Computed values

A Fe-on-Cu substitution (Fe_Cu) in SrCuGe in P6̄m2 (sublattice concentration 1/8) was studied in DFT-LDA, where its DOS spin polarization near EF equals -5.93 %, its total magnetization of the cell equals 2.418 μ_B and its maximum local spin moment equals 2.187 μ_B.
Within r2SCAN+SOC, a neutral Ag-site vacancy (V_Ag) (next to 4 Ag, 4 Au and 4 Mg) in Mg₂Au₃Ag₄ in C2/m (supercell size: 36 atoms) is found to have an average DOS within approximately ±0.4 eV of the Fermi level of 0.278 states/eV per atom.
A Pt-on-Hf substitution (Pt_Hf) in δ-hafnium mononitride (sublattice concentration 1/16) was studied in r2SCAN meta-GGA (remark: doubtful), where its energy of substitution equals 4.84 eV.
Pb2SO5 in C2/m was studied in r2SCAN meta-GGA, where its total (electronic + ionic) dielectric constant equals 24.7.
Within DFT-LDA, KCdBi in P4/nmm is found to have a volume of 30.4 Å³ per atom.
A neutral Si vacancy (site 1 of 4) in Sn7Ge3Si4 in P1 (42-atom cell) was studied in GGA-PBEsol (remark: doubtful: a label or description may not fit the structure that was computed), where its average DOS within approximately ±0.4 eV of the Fermi level equals 0.232 states/eV per atom.
Within HISS, the (10-10) surface of KBiTe2 in R-3m (6.5 Å film) (remark: doubtful: it includes the strain energy of another functional's geometry) is found to have a surface energy of 0.52 J/m^2.
A Br-on-P substitution (Br_P) (site 2 of 5) in BeP₂ (beryllium diphosphide) in C2/c (sublattice concentration 1/32) was studied in r2SCAN+rVV10, where its calculated largest energy gap near the Fermi level equals 0.230 eV and its calculated occupied-unoccupied gap equals 0.000 eV.
Within BEEF-vdW, the (100) surface of CrFe5Ni6 in C2/m (6.1 Å film) (remark: doubtful: it includes the strain energy of another functional's geometry) is found to have a surface energy of 2.12 J/m^2.
A (110)-oriented surface of orthorhombic ruthenium diboride (9.7 Å thick layer) was studied in BLYP, where its average DOS within approximately ±0.2 eV of the Fermi level equals 0.362 states/eV per atom.
Ge substituting for As in BaMn2PAs in I4mm (1 in 5) was studied in r2SCAN meta-GGA, where its DOS spin polarization near EF equals 2.50 % and its maximum local spin moment equals 3.147 μ_B.
Within r2SCAN meta-GGA, a Cu-on-Ta substitution (Cu_Ta) in A15 Ta₃Sn (sublattice concentration 1/24) is found to have an a of 5.280 Å, a mean distance between the dopant and its 14 nearest neighbours of 3.083 Å and an atomic volume change ΔΩ/Ω0 of -0.732 %.